DFT results

DFT (r2SCAN) gives orthorhombic NbO(PO4) (Pnma) a Pugh's ratio B/G of 2.50, a longitudinal sound velocity vL of 8.35 km/s, a transverse speed of sound of 4.26 km/s, an average sound velocity of 4.78 km/s, a Debye temperature of 581 K and a minimum lattice thermal conductivity of 1.6 W/m·K.